Computed values

At the r²SCAN level, SiC in P63mc (4H polytype, in tension along [2-1-10], other stresses relaxed) shows a lowest phonon frequency at 22.5% tensile strain (small-supercell wavevectors, translational modes excluded, negative if imaginary) of 5.25 THz.
According to r²SCAN, trisilicon tetranitride in P6_3/m, no. 176 (β-Si3N4 structure, uniaxial tensile stress along [10-11]) has a lowest phonon frequency (of the zone-centre optical modes, negative if imaginary, at 22.5% tensile strain) of 4.54 THz.
At the r²SCAN level, cobalt disilicide in Fm-3m, no. 225 (cubic fluorite phase, [221] tensile loading, zero lateral and shear stresses) shows a lowest phonon frequency at 7.5% tensile strain (small-supercell wavevectors, translational modes excluded, negative if imaginary) of 2.40 THz.
According to r²SCAN, elemental rhodium in Fm-3m, no. 225 (under (001)[100] shear, all other stress components relaxed) has a min. phonon freq. (12.2% shear strain, small-supercell q-points, excl. Γ acoustic modes, imaginary if < 0) of 1.31 THz.
At the r²SCAN level, wolfram in Im-3m, no. 229 (uniaxial strain ⊥ (100), zero transverse strain) (remark: past the first instability in r2SCAN) shows a lowest phonon frequency at 18% tensile strain (small-supercell wavevectors, translational modes excluded, negative if imaginary) of -0.29 THz, a lowest phonon frequency at 21% tensile strain (small-supercell wavevectors, translational modes excluded, negative if imaginary) of -1.57 THz and a lowest phonon frequency at 24% tensile strain (small-supercell wavevectors, translational modes excluded, negative if imaginary) of -2.15 THz.
At the r²SCAN level, elemental ruthenium in P6_3/mmc, no. 194 (under uniaxial tension along [10-11], all other stress components relaxed) shows a lowest phonon frequency at 8.8% tensile strain (small-supercell wavevectors, translational modes excluded, negative if imaginary) of 2.05 THz.
At the r²SCAN level, germanium in Fd-3m, no. 227 ((111)[11-2] shear at a constant hydrostatic pressure of 4 GPa, other stress components relaxed, stress and strain relative to the hydrostatic state) shows a min. phonon freq. (21% shear strain, small-supercell q-points, excl. Γ acoustic modes, imaginary if < 0) of 1.96 THz.
At the r²SCAN level, aluminium in Fm-3m, no. 225 (uniaxial strain ⊥ (111), zero transverse strain) (remark: past the first instability in r2SCAN) shows a lowest phonon frequency at 18% tensile strain (small-supercell wavevectors, translational modes excluded, negative if imaginary) of -1.05 THz.
At the r²SCAN level, zinc monoxide in P6_3mc, no. 186 (wurtzite, (10-10)[0001] shear, all other stress components relaxed) (remark: past the first instability in r2SCAN) shows a min. phonon freq. (31.5% shear strain, small-supercell q-points, excl. Γ acoustic modes, imaginary if < 0) of 1.02 THz.
At the r²SCAN level, elemental silicon in Fd-3m, no. 227 (under uniaxial compression along [110], all other stress components relaxed) shows a lowest vibrational frequency of a small supercell strained 14% in compression (rigid translations removed, imaginary shown as negative) of 3.41 THz.
At the r²SCAN level, tantalum(III) nitride in P-6m2, no. 187 (WC-type, [2-1-10] tension under a constant hydrostatic pressure of 4 GPa, other stress components relaxed, stress and strain relative to the hydrostatic state) shows a lowest phonon frequency at 20% tensile strain (small-supercell wavevectors, translational modes excluded, negative if imaginary) of 1.85 THz.
According to r²SCAN, titanium(III) nitride in Fm-3m, no. 225 (uniaxial tension along [111] superimposed on a constant hydrostatic tensile stress of 2 GPa, other stress components relaxed, stress and strain relative to the hydrostatic state) (remark: past the first instability in r2SCAN) has a lowest phonon frequency at 15% tensile strain (small-supercell wavevectors, translational modes excluded, negative if imaginary) of -1.22 THz, a lowest phonon frequency at 22.5% tensile strain (small-supercell wavevectors, translational modes excluded, negative if imaginary) of -5.20 THz and a lowest phonon frequency at 35% tensile strain (small-supercell wavevectors, translational modes excluded, negative if imaginary) of -13.06 THz.
According to r²SCAN, gallium mononitride in P6_3mc, no. 186 (wurtzite phase, sheared on the (0001) plane in the [1-100] direction under 8 GPa constant confining pressure, remaining stresses relaxed, stress and strain measured from the hydrostatically compressed state) has a min. phonon freq. (31.5% shear strain, small-supercell q-points, excl. Γ acoustic modes, imaginary if < 0) of 1.20 THz.
According to r²SCAN, metallic silver in Fm-3m, no. 225 (under (111)[11-2] shear, all other stress components relaxed) has a min. phonon freq. (12.2% shear strain, small-supercell q-points, excl. Γ acoustic modes, imaginary if < 0) of 1.13 THz.
At the r²SCAN level, carbon in Fd-3m, no. 227 (under uniaxial tension along [211], all other stress components relaxed) shows a lowest phonon frequency at 12.5% tensile strain (small-supercell wavevectors, translational modes excluded, negative if imaginary) of 14.29 THz.
At the r²SCAN level, silicon(IV) oxide in P3_121, no. 152 (low-quartz structure, stretched by the same strain along both in-plane axes of (0001), thickness free to change) shows a minimum phonon frequency over q-points commensurate with a small supercell at a biaxial strain of 22% (excluding acoustic modes at Γ, imaginary given as negative) of 3.37 THz and a minimum phonon frequency over q-points commensurate with a small supercell at a biaxial strain of 32% (excluding acoustic modes at Γ, imaginary given as negative) of 3.80 THz.